formula	case	method	remark	thermochemical threshold energy at 0 K [eV]
Br-loss channel forming SbBr2⁻ in DEA to gaseous SbBr3	-	r2SCAN-D4//ωB97X-D3(BJ)	not checked against measurements; a ground state's spin is unsure	0.80
gas-phase dissociative ionization e⁻ + AlH(NHMe) → AlH + NHMe⁺ (rearranged) + 2 e⁻	-	B2GP-PLYP-D3(BJ)//ωB97X-D3(BJ)	not checked against measurements	8.76
the gas-phase dissociative ionization e⁻ + HfCl3(NSi2H6) → HfCl2(NSi2H6) + Cl⁺ + 2 e⁻	-	r2SCAN-D4//ωB97X-D3(BJ)	not checked against measurements	18.30
the gas-phase dissociative electron attachment e⁻ + CrO2(NH2)2 → CrO2(NH2) + NH2⁻	-	ωB97M-V//ωB97X-D3(BJ)	not checked against measurements; unsure, as CCSD(T) disagrees; the double hybrid and the other functionals disagree; a structure keeps a stray imaginary mode	1.82
the gas-phase dissociative ionization e⁻ + GaMe3(CO) → GaMe3 + CO⁺ + 2 e⁻	-	r2SCAN-D4//ωB97X-D3(BJ)	not checked against measurements	14.03
gas-phase dissociative electron attachment e⁻ + GeMeBr → GeMe + Br⁻	-	r2SCAN-D4//ωB97X-D3(BJ)	not checked against measurements	0.32
dissociative electron attachment to gas-phase ScI2 yielding I⁻ and ScI	-	CCSD(T)//ωB97X-D3(BJ)	not checked against measurements; a ground state's spin is unsure	0.70
gas-phase dissociative ionization e⁻ + CoCp(CO)(PH3) → CoCp(PH3)⁺ + CO + 2 e⁻	-	ωB97M-V//ωB97X-D3(BJ)	not checked against measurements; the double hybrid and the other functionals disagree	7.34
gas-phase dissociative ionization e⁻ + Zr(NMe2)2(OH)2 → Zr(NMe2)2(OH)⁺ + OH + 2 e⁻	-	PBE0-D3(BJ)//ωB97X-D3(BJ)	not checked against measurements	10.72
the gas-phase dissociative electron attachment e⁻ + NMe2Pr → (CH3)2NCHCH2CH3 + H⁻	parent molecule: N,N-dimethylpropylamine	ωB97M-V//ωB97X-D3(BJ)	not checked against measurements	3.11
dissociative electron attachment to gas-phase SnH2F2 yielding F⁻ and SnH2F	-	B2GP-PLYP-D3(BJ)//ωB97X-D3(BJ)	not checked against measurements	1.67
gas-phase electron-impact dissociative ionization e + GeH(OH)3 → GeH(OH)2⁺ + OH + 2e	-	ωB97M-V//ωB97X-D3(BJ)	not checked against measurements	11.90
gas-phase dissociative electron attachment e⁻ + B(CH2tBu)Cl2 → BCl2⁻ + CH2tBu	-	B2GP-PLYP-D3(BJ)//ωB97X-D3(BJ)	not checked against measurements	3.11
gas-phase EI fragmentation WCl5(AsH3) + e⁻ → [WCl4(AsH3)]⁺ + Cl + 2e⁻	-	ωB97M-V//ωB97X-D3(BJ)	not checked against measurements	10.39
gas-phase ion-pair formation e⁻ + In(NMe2)3 → In(NMe2)2⁺ + NMe2⁻ + e⁻	-	r2SCAN-D4//ωB97X-D3(BJ)	not checked against measurements; a ground state's spin is unsure	8.04
the gas-phase ion-pair formation e⁻ + Nb(NtBu)(NEt2)3 → Nb(NtBu)(NEt2)2⁻ + NEt2⁺ (rearranged) + e⁻	-	B2GP-PLYP-D3(BJ)//ωB97X-D3(BJ)	not checked against measurements	8.41